| Compound | Method | Remark | Segregation energy relative to the same defect in bulk WSi2 (negative = favourable) [eV] |
|---|---|---|---|
| diffusion of the interstitial O along the (211) twin boundary in C11b WSi2 | RPBE | not checked against measurements | -2.12 |